DFT results

| compound | case | theory | remark | result |
|---|---|---|---|---|
| In-Ga-Zn oxide (amorphous, 5:1:6 metal atomic ratio) | In atom (bonded to 5 O; 3.09 Å from the defect) at interstitial H (charge -1; as a hydroxyl; nearest metals Zn at 2.3 Å, In at 2.6 Å, In at 2.8 Å, Zn at 2.9 Å and In at 2.9 Å) | HSE06 on r2SCAN geometries | such values missed their lab check, which had only other elements; a learned potential made the glass; it may ionize in a larger cell; metals trap two of the electrons, and in HSE06 such forms are almost never as stable as charge +1; the sign means little, as η is near 1 | C_Q(¹¹⁵In) 266 MHz |
| In-Ga-Zn oxide (amorphous, 3:2:1 metal atomic ratio) | In atom (bonded to 6 O at 2.13 to 2.33 Å), defect-free quenched configuration #2 | r2SCAN | such values missed their lab check, which had only other elements; a learned potential made the glass | C_Q(¹¹⁵In) 178 MHz; η (EFG) 0.40 |
| amorphous In-Ga mixed oxide with a molar In-to-Ga ratio of 1:5 | In atom (bonded to 6 O; 3.97 Å from the defect) at an O vacancy (charge 0; the missing O was bonded to 3 Ga; nearest metals Ga at 1.4 Å, Ga at 1.5 Å, Ga at 2.3 Å, Ga at 2.7 Å and Ga at 3.4 Å) | HSE06 on r2SCAN geometries | such values missed their lab check, which had only other elements; a learned potential made the glass; includes a lasting rearrangement of the glass | C_Q(¹¹⁵In) -163 MHz |
| amorphous In-Ga-Zn oxide (In:Ga:Zn = 3:1:2) | In atom (bonded to 6 O; 3.39 Å from the defect) at interstitial H (charge -1; as H on metal; nearest metals In at 1.8 Å, In at 2.0 Å, In at 2.8 Å, In at 3.0 Å and In at 3.4 Å) | r2SCAN | such values missed their lab check, which had only other elements; a learned potential made the glass; usually not the lowest form at this charge; includes a lasting rearrangement of the glass | C_Q(¹¹⁵In) 208 MHz; η (EFG) 0.51 |
| amorphous In2O3 | In atom (bonded to 5 O at 2.05 to 2.18 Å), defect-free, quenched sample 3 | r2SCAN | such values missed their lab check, which had only other elements; a learned potential made the glass; the sign means little, as η is near 1 | C_Q(¹¹⁵In) 122 MHz; η (EFG) 0.96 |
| In-Ga-Zn oxide (amorphous, 10:1:1 metal atomic ratio) | In atom (bonded to 5 O; 2.59 Å from the defect) at an O vacancy (charge +2; the missing O was bonded to 4 In; nearest metals In at 2.1 Å, In at 2.4 Å, In at 2.6 Å, In at 2.6 Å and Zn at 3.4 Å) | HSE06 on r2SCAN geometries | such values missed their lab check, which had only other elements; a learned potential made the glass | C_Q(¹¹⁵In) -403 MHz |
| amorphous In-Ga-Zn oxide (In:Ga:Zn = 2:1:2) | In atom (bonded to 6 O; 3.43 Å from the defect) at interstitial H (charge +1; as a hydroxyl; nearest metals Ga at 2.4 Å, In at 2.4 Å, In at 2.7 Å, Zn at 2.8 Å and Zn at 3.0 Å) | LAK on r2SCAN geometries | such values missed their lab check, which had only other elements; a learned potential made the glass | C_Q(¹¹⁵In) 214 MHz |
| amorphous-phase InGaZnO4 | In atom (bonded to 5 O; to 6 O without the defect; 3.78 Å from the defect) at interstitial H (charge -1; as a hydroxyl; nearest metals Zn at 2.4 Å, Ga at 2.5 Å, Ga at 2.5 Å, In at 2.7 Å and Zn at 3.2 Å) | LAK on r2SCAN geometries | such values missed their lab check, which had only other elements; a learned potential made the glass; metals trap two of the electrons, and in HSE06 such forms are almost never as stable as charge +1; includes a lasting rearrangement of the glass; the sign means little, as η is near 1 | C_Q(¹¹⁵In) 151 MHz |
| In-Ga-Zn oxide (amorphous, 2:2:1 metal atomic ratio) | In atom (bonded to 6 O; 2.90 Å from the defect) at interstitial H (charge +1; as a hydroxyl; nearest metals Zn at 2.5 Å, Zn at 2.7 Å, Ga at 2.8 Å, In at 2.8 Å and In at 2.9 Å) | LAK on r2SCAN geometries | such values missed their lab check, which had only other elements; a learned potential made the glass | C_Q(¹¹⁵In) -242 MHz |
| In-Ga-Zn oxide (amorphous, 2:1:1 metal atomic ratio) | In atom (bonded to 5 O; to 6 O without the defect; 2.60 Å from the defect) at an O vacancy holding one H (charge -1; as H on metal; the missing O was bonded to 3 In and 1 Zn; nearest metals Ga at 1.6 Å, In at 1.7 Å, In at 2.4 Å, Zn at 3.0 Å and In at 3.6 Å) | LAK on r2SCAN geometries | such values missed their lab check, which had only other elements; a learned potential made the glass; metals trap two of the electrons, and in HSE06 such forms are almost never as stable as charge +1; the sign means little, as η is near 1 | C_Q(¹¹⁵In) -188 MHz |
| amorphous In-Ga-Zn oxide (In:Ga:Zn = 4:2:3) | In atom (bonded to 5 O at 2.07 to 2.28 Å), defect-free, quenched sample 2 | r2SCAN | such values missed their lab check, which had only other elements; a learned potential made the glass | C_Q(¹¹⁵In) -293 MHz; η (EFG) 0.68 |
| amorphous In-Ga oxide (In:Ga = 3:1) | In atom (bonded to 6 O at 2.10 to 2.34 Å), defect-free, quenched sample 3 | LAK on r2SCAN geometries | such values missed their lab check, which had only other elements; a learned potential made the glass | C_Q(¹¹⁵In) -205 MHz |